Simulation summary

compound & case & method & remark & net Pt growth per cycle at 300 °C [atoms/nm²] & net Si growth per cycle at 300 °C [atoms/nm²] \\
\hline
thermal ALD of PtSi on Si-terminated PtSi(011) (axes b < a < c) from Pt(PF3)4, then SiH3N(CH3)2 & doses: 10 Pa for 2 s then 100 Pa for 10 s, with 5 s purges & a mean-field microkinetic model on r2SCAN+rVV10//rev-vdW-DF2 (worse than guessing on published processes) & this model missed its lab check; growth from the precursor alone may be false; saturation is unsure, as dense layers rebuild the surface; no growth of PtSi, with solid SiC favoured; that may be false, as this functional puts deposition too far uphill; not yet steady & 0.00 & 0.00 \\